Compound, Case, Theory, Remark, Smallest distance between an sulfur atom and any aluminum atom [Å], "Segregation-induced normal expansion of the grain boundary, relative to the undecorated boundary [Å]"
S substituting for Cu at the (112)[1-10] symmetric tilt grain boundary in θ-CuAl2, 1.21 solute atoms per nm², r2SCAN meta-GGA, may include another fault beside the boundary; a lower structure may exist, 2.27, 0.06